Calculated properties

- monoclinic ZrO<sub>2</sub> (space group P2<sub>1</sub>/c, #14), Be-on-Zr substitution (Be<sub>Zr</sub>), charge -1, spin 1/2, about C1 symmetry, nucleus: Zr with 7 O at 2.03 to 2.38 Å, 2.12 Å from the atom with the most spin: DD-PBE0 on HSE06 geometries (remark: this charge is never the stable one; the isotropic part is numerically unsure by about 3 MHz; the isotropic part lacks core polarization) isotropic hyperfine parameter a for zirconium-91 19.8 MHz